{"formula": "Cu2InO4Sc", "sg": "P-3m1", "case": "with -1% equibiaxial strain applied parallel to (0001)", "xc": "PBEsol", "lattice constant a [Å]": 3.220, "lattice constant c [Å]": 11.48}
{"formula": "O4ScTa", "sg": "C2/c", "xc": "PBE", "lattice constant a [Å]": 6.800, "lattice constant b [Å]": 10.77, "lattice constant c [Å]": 4.957, "density [g/cm³]": 7.093, "mean distance to the nearest neighbour [Å]": 1.950, "β of the conventional cell [°]": 131.6}
{"formula": "LuScNi2Sb2", "sg": "R3m", "xc": "PBEsol", "lattice constant a [Å]": 4.320, "lattice constant c [Å]": 21.20, "density [g/cm³]": 8.448, "mean distance to the nearest neighbour [Å]": 2.612, "shortest distance between two atoms [Å]": 2.584}
{"formula": "PtSe4Ta", "sg": "P-3m1", "case": "In dopant on a Pt site (In_Pt), on 1 of 4 sublattice sites", "xc": "rev-vdW-DF2", "lattice constant a [Å]": 3.624, "lattice constant c [Å]": 11.89, "mean distance from the doped site to its 6 nearest neighbours [Å]": 2.677, "change in volume per atom [%]": 1.599}
{"formula": "OPb2S", "case": "2D sheet", "xc": "PBE", "lattice constant a [Å]": 4.595, "mean distance to the nearest neighbour [Å]": 2.623, "height between the outermost atoms [Å]": 2.532, "mean distance from O to its 4 nearest neighbours [Å]": 2.623, "mean distance from S to its 4 nearest neighbours [Å]": 2.623}
{"formula": "MoSe2Te2W", "sg": "P3m1", "xc": "rev-vdW-DF2", "lattice constant a [Å]": 3.418, "lattice constant c [Å]": 13.59}
{"formula": "Al2Cu", "sg": "P2/m", "case": "Zn dopant on an Al site (Zn_Al) (next to 8 Al and 4 Cu), on 1 of 24 sublattice sites", "xc": "PBEsol", "lattice constant a [Å]": 4.688, "lattice constant b [Å]": 2.755, "lattice constant c [Å]": 6.575, "mean distance from the doped site to its 12 nearest neighbours [Å]": 2.701, "change in volume per atom [%]": -0.402}
{"formula": "Pb2SnSe2Te", "sg": "C2/m", "case": "Na substituting for Sn, 1 in 5", "xc": "r²SCAN", "lattice constant a [Å]": 7.624, "lattice constant b [Å]": 13.22, "lattice constant c [Å]": 4.419, "mean distance from the doped site to its 6 nearest neighbours [Å]": 3.111, "change in volume per atom [%]": -0.794}
{"formula": "CdMgO4Zn2", "sg": "R3m", "case": "+0.75% biaxial strain in the (0001) plane, indexed on the ordered cell", "xc": "PBE", "lattice constant a [Å]": 3.364, "lattice constant c [Å]": 33.06}
{"formula": "Ba2O6TiZr", "sg": "Fm-3m", "xc": "PBE", "lattice constant a [Å]": 8.250}
{"formula": "C2HfSi", "sg": "P3m1", "xc": "LDA", "lattice constant a [Å]": 3.335, "lattice constant c [Å]": 5.288, "density [g/cm³]": 7.518, "mean distance to the nearest neighbour [Å]": 1.935, "shortest distance between two atoms [Å]": 1.844}
{"formula": "Ti", "sg": "Fm-3m", "xc": "PBEsol", "lattice constant a [Å]": 4.049, "density [g/cm³]": 4.789, "mean distance to the nearest neighbour [Å]": 2.863, "shortest distance between two atoms [Å]": 2.863, "experimental value": "Ti (fcc, Fm-3m): a = 4.02 Å (film, nanostructure, nanocrystalline, initial growth stage, ion-beam sputtered); Ti (α, hexagonal, P63/mmc): density 4.5 g/cm³"}